double perovskite Gd2ZnTiO6, T = 600 K by r²SCAN → cubic anharmonicity of the forces at classical thermal amplitudes as a percentage of the harmonic term 21, percentage of the inverse lifetime of heat-carrying phonons due to four-phonon collisions 15, percentage of κ_lat carried by phonon coherences 34
high-temperature Ba3Y(BO3)3, T = 600 K by r²SCAN → cubic anharmonicity of the forces at classical thermal amplitudes as a percentage of the harmonic term 19, percentage of the inverse lifetime of heat-carrying phonons due to four-phonon collisions 15, percentage of κ_lat carried by phonon coherences 42
scheelite GdVO4, T = 600 K by r²SCAN → cubic anharmonicity of the forces at classical thermal amplitudes as a percentage of the harmonic term 20, percentage of the inverse lifetime of heat-carrying phonons due to four-phonon collisions 7, percentage of κ_lat carried by phonon coherences 15
Cs3BiSe3 in P213, at 300 K by r2SCAN+rVV10 → cubic anharmonicity of the forces at classical thermal amplitudes as a percentage of the harmonic term 28, percentage of the inverse lifetime of heat-carrying phonons due to four-phonon collisions 14, percentage of κ_lat carried by phonon coherences 41
Ga2TeSeS in Cc, No. 9, T = 300 K by r2SCAN+rVV10 → cubic anharmonicity of the forces at classical thermal amplitudes as a percentage of the harmonic term 18, percentage of the inverse lifetime of heat-carrying phonons due to four-phonon collisions 26, percentage of κ_lat carried by phonon coherences 3
calcium bismuth telluride Ca3Bi2Te6 in R-3m, No. 166, T = 300 K by r2SCAN+rVV10 → cubic anharmonicity of the forces at classical thermal amplitudes as a percentage of the harmonic term 22, percentage of the inverse lifetime of heat-carrying phonons due to four-phonon collisions 9, percentage of κ_lat carried by phonon coherences 9
strontium aluminum phosphide Sr3Al2P4 in Pnnm, No. 58, T = 300 K by r2SCAN+rVV10 → cubic anharmonicity of the forces at classical thermal amplitudes as a percentage of the harmonic term 18, percentage of the inverse lifetime of heat-carrying phonons due to four-phonon collisions 4, percentage of κ_lat carried by phonon coherences 3
strontium rhodium tantalum oxide Sr4RhTaO8 in Cmmm, No. 65, T = 300 K by r²SCAN → cubic anharmonicity of the forces at classical thermal amplitudes as a percentage of the harmonic term 14, percentage of the inverse lifetime of heat-carrying phonons due to four-phonon collisions 20, percentage of κ_lat carried by phonon coherences 15
ruthenium silicide Ru2Si in Pnma, No. 62, T = 600 K by r²SCAN → cubic anharmonicity of the forces at classical thermal amplitudes as a percentage of the harmonic term 21, percentage of the inverse lifetime of heat-carrying phonons due to four-phonon collisions 9, percentage of κ_lat carried by phonon coherences 9
BaSiTeO6 in P-31c, No. 163, T = 600 K by r²SCAN → cubic anharmonicity of the forces at classical thermal amplitudes as a percentage of the harmonic term 16, percentage of the inverse lifetime of heat-carrying phonons due to four-phonon collisions 8, percentage of κ_lat carried by phonon coherences 9
manganese zirconium tantalum oxide MnZr2TaO8 in C2/m, No. 12, T = 600 K by r2SCAN+U → cubic anharmonicity of the forces at classical thermal amplitudes as a percentage of the harmonic term 21, percentage of the inverse lifetime of heat-carrying phonons due to four-phonon collisions 17, percentage of κ_lat carried by phonon coherences 22
aluminum molybdenum oxide AlMoO3 in P21/m, No. 11, T = 600 K by r2SCAN+U → cubic anharmonicity of the forces at classical thermal amplitudes as a percentage of the harmonic term 20, percentage of the inverse lifetime of heat-carrying phonons due to four-phonon collisions 8, percentage of κ_lat carried by phonon coherences 3